Calculated properties

Q: What does HSE06 give for the point defect Ga_As in gallium monoarsenide (GaAs) (ground-state configuration in each charge state)?
A: The relaxation volume in charge state -1 with the Fermi level at the valence band maximum is 5.6 Å^3, the ΔV_rel (q = -1, E_F = E_C) is -13.2 Å^3, the rate of change of the formation energy with equibiaxial tensile strain in (001), charge -1, Fermi level at the top of the valence band is -29 meV/%, the lowest slope of formation energy vs. tensile strain among defect orientations, uniaxial stress along [110], charge -1, Fermi level at the valence band maximum is -34 meV/% and the maximum strain derivative of the defect formation energy over orientations, uniaxial tension along [110], charge state -1, Fermi level at the VBM is 6 meV/%.

Task: estimate the TASK result for tantalum on the hafnium site near the interface of a-HfO2 on a-SiO2 (layer: amorphous HfO2, distance from interface 2: 0.1 Å, bonded atoms: 7 O) (remark: one site in one model; a metastable level in HSE06; includes a wider rearrangement of the stack; the same calculation in HSE06 missed its lab check).
Answer: Fermi level above the amorphous HfO2 VBM at which charge states +1 and 0 have equal formation energy 3.87 eV and Fermi level above the amorphous HfO2 VBM at which charge states 0 and -1 have equal formation energy 3.81 eV

Q: What does optB88-vdW on rev-vdW-DF2 geometries give for an ordered monolayer of the amine C10H6F17N (R-NH2 → RNH2*, R = 1H,1H,2H,2H-perfluorodecyl) on (0001) face of bare rhenium (1-molecule cell, 3.05 molecules/nm²) (remark: not checked against measurements; noisy by about 0.05 eV)?
A: The bare-substrate work function is 5.25 eV.

Q: What does transition-state theory on RPBE give for a single antimony atom on the ruthenium (0001) surface covered by a full monolayer of hydrogen at fcc hollow sites (remark: the same calculation in r2SCAN+rVV10 missed its lab check on barriers; the prefactor is assumed, and may be tenfold off)?
A: The single-path hopping rate in the most favourable direction at 25 °C is 2.2e-05 s⁻¹, the single-path hopping rate in the most favourable direction at 100 °C is 0.090 s⁻¹, the single-path hopping rate in the most favourable direction at 250 °C is 1200 s⁻¹ and the single-path hopping rate in the most favourable direction at 400 °C is 260000 s⁻¹.

Task: estimate the optB88-vdW//rev-vdW-DF2 result for Cu(P(CH3)3)(acac) adsorbed on Al-terminated θ-CuAl2(001) precovered with 2.7 CH3CH(CH2)CH3 per nm² (1.83 nm² cell, acac: acetylacetonate) (remark: the same calculation in rev-vdW-DF2 missed its lab check on clean surfaces; the surface itself rearranges; a bond is so stretched that an adsorbate may be little more than its pieces; the layer rearranges into a higher form than its reference, and a lower one may exist; an adsorbed state may be short-lived; it may split as it lands; the search may have missed a lower arrangement of the layer).
Answer: E_ads (negative if bound) -4.13 eV and E_ads − E_ads(clean surface), positive if weaker -0.14 eV

Task: estimate the r²SCAN+rVV10 result for acetic acid adsorbed on hydroxylated monoclinic ZrO2(-111), with 2.3 terminal OH, 2.3 bridging OH and 2.3 H2O per nm² (associative (non-dissociative) adsorption at 0.75 nm⁻²) (remark: not checked against measurements; at best metastable, as a reacted form is lower in r2SCAN+rVV10).
Answer: adsorption energy E_ads (negative = exothermic) -1.46 eV

Q: What does r²SCAN give for an O atom (bonded to 3 Zn; 2.83 Å from the defect) at interstitial H (charge -1; as a hydroxyl; nearest metals Zn at 2.4 Å, Zn at 2.4 Å, In at 2.6 Å, Zn at 2.7 Å and In at 2.9 Å) in amorphous In-Zn-O with In:Zn = 1:5 (remark: not checked against measurements; a learned potential made the glass; it may ionize in a larger cell; metals trap two of the electrons, and in HSE06 such forms are almost never as stable as charge +1; without the cell's charged background, about 0.2 eV higher per unit of positive charge; with the core hole its sign may differ)?
A: The initial-state O 1s binding energy relative to the average for oxygen in the defect-free film is -0.51 eV and the initial-state contribution to the O 1s binding energy shift, referenced to the same atom with no defect present is 0.18 eV.

Task: estimate the HSE06 on r²SCAN geometries result for an O atom (bonded to 1 Ga and 3 Zn; 3.06 Å from the defect) at an O vacancy with one H 2.4 Å away (charge -1; as H on metal; the missing O was bonded to 1 Ga and 3 Zn; the metals nearest to the vacant site are Zn at 1.6 Å, Ga at 1.8 Å, Zn at 2.0 Å, Zn at 2.5 Å and Zn at 3.5 Å) in amorphous Ga-Zn-O with Ga:Zn = 1:2 (remark: such values missed their lab check; a learned potential made the glass; metals trap two of the electrons, and in HSE06 such forms are almost never as stable as charge +1).
Answer: C_Q (e²qQ/h) of ¹⁷O 3.40 MHz

Task: estimate the r²SCAN result for the point defect Mo_i in rutile germanium oxide (remark: the spin is unsure; a lower state may be missing).
Answer: on-site magnetic moment of Mo in the +2 charge state, integrated over the PAW sphere 1.72 μ_B

Task: estimate the HSE06 result for the (O_C + Ga_Si) complex in 4H-carborundum (4H polytype, charge 0, spin 1/2, on the hexagonal site of Si and the quasi-cubic site of C, about C1 symmetry, nucleus: O with 2 Si at 1.76 Å and 1 Ga at 2.15 Å, part of the defect, 2.45 Å from the atom with the most spin) (remark: the sign means little, as η is near 1).
Answer: e²qQ/h for ¹⁷O -4.01 MHz and nuclear quadrupole coupling asymmetry η 0.93

Q: What does r²SCAN ΔSCF on r²SCAN+rVV10 geometries give for a Mo atom (bonded to 6 F, and to N of the surface) of intact adsorbed MoF6 on bare, unpassivated (10-10) GaN (adsorption density 1.01 nm⁻²) (remark: its lab check passed, but had no case like this; its calibration, in a metal, may not carry over; less sure, as electrons probably drifted into a level that the hole pulls down; functionals disagree widely; less sure for a transition metal in a compound)?
A: The binding energy E_b of the molybdenum 3d5/2 level with respect to the vacuum level of the surface without adsorbates (calibrated to one measured line) is 237.97 eV.

Q: What does LAK on r²SCAN geometries give for an O atom (bonded to 2 In, 1 Ga and 1 Zn; to 2 In and 1 Ga without the defect; 3.34 Å from the defect) at an O vacancy (charge 0; the missing O was bonded to 1 In and 2 Ga; nearest metals Ga at 1.6 Å, Ga at 1.8 Å, In at 2.5 Å, Ga at 3.0 Å and Zn at 3.2 Å) in amorphous InGaZnO_x (In/Ga/Zn molar ratio 1/3/2) (remark: such values missed their lab check; a learned potential made the glass)?
A: The C_Q (e²qQ/h) of ¹⁷O is 3.61 MHz.

Q: What does HSE06 on r²SCAN geometries give for an O atom (bonded to 2 In and 2 Zn at 1.87 to 2.17 Å) in amorphous InGaZnO_x (In/Ga/Zn molar ratio 2/1/2) (defect-free, melt-quenched sample 5) (remark: such values missed their lab check; a learned potential made the glass)?
A: The C_Q (e²qQ/h) of ¹⁷O is -2.34 MHz.

Task: estimate the r²SCAN+rVV10//rev-vdW-DF2 result for the reaction Cu(P(CH3)3)Cp(g) + 1/2 chd(g) → Cu(s) + 1/2 C6H6(g) + CpH(g) + P(CH3)3(g) (chd: 1,3-cyclohexadiene) (remark: this method missed its lab check, putting depositions too far uphill).
Answer: electronic energy of reaction -0.38 eV, ΔG_rxn (200 °C, each gas at 1 bar) -1.05 eV, ΔG_rxn (300 °C, each gas at 1 bar) -1.17 eV and ΔG_rxn (400 °C, each gas at 1 bar) -1.29 eV

Task: estimate the PBEsol on r²SCAN geometries result for the point defect Li_Si in rhodium monosilicide (RhSi) (#62) (remark: not checked against measurements).
Answer: Li impurity formation energy, referenced to bulk Li and bulk Si 1.78 eV

Task: estimate the RPBE//rev-vdW-DF2 result for the reaction PtF4* → PtF3* + F* on Si-terminated PtSi(011) (axes b < a < c) precovered with 12.7 Pt per nm² (1.58 nm² cell) (remark: the layer has a lower arrangement that the search missed; the surface itself rearranges; counts from the reactant's rearranged layer; the top may be too high, as its layer is in a higher form than the reactant's; the layer is metastable; the top lies below the separated reactants or products).
Answer: change in apparent activation energy relative to the clean surface, both measured from the gas phase 1.57 eV